DFT results

Crystal	Symmetry	Case	Functional	Result
thorium brannerite (ThTi2O6)	-	vacancy on the O sublattice	r2SCAN, against HSE06's band edges	oxygen vacancy donor level below the conduction band minimum 0.94 eV; ionization energy of the deepest defect level, measured from the nearer band edge 1.05 eV
ThHfO4	I41/a	vacancy on the O sublattice	r2SCAN, against HSE06's band edges	oxygen vacancy donor level below the conduction band minimum 2.13 eV; acceptor energy level EA measured from the top of the valence band 5.27 eV; ionization energy of the deepest defect level, measured from the nearer band edge 2.59 eV
TiSn2O6	Cmm2	vacancy on the O sublattice	r2SCAN, against HSE06's band edges	oxygen vacancy donor level below the conduction band minimum 0.81 eV; ionization energy of the deepest defect level, measured from the nearer band edge 0.81 eV
ilmenite magnesium titanate	-	vacancy on the O sublattice	r2SCAN, against HSE06's band edges	oxygen vacancy donor level below the conduction band minimum 1.21 eV; ionization energy of the deepest defect level, measured from the nearer band edge 1.71 eV
Hf3SnO8	C2/c	vacancy on the O sublattice	r2SCAN, against HSE06's band edges	oxygen vacancy donor level below the conduction band minimum 2.97 eV; ionization energy of the deepest defect level, measured from the nearer band edge 2.85 eV
ordered Hf0.5Zr0.5O2	Pc	vacancy on the O sublattice	r2SCAN, against HSE06's band edges	oxygen vacancy donor level below the conduction band minimum 1.85 eV; acceptor energy level EA measured from the top of the valence band 4.96 eV; ionization energy of the deepest defect level, measured from the nearer band edge 2.04 eV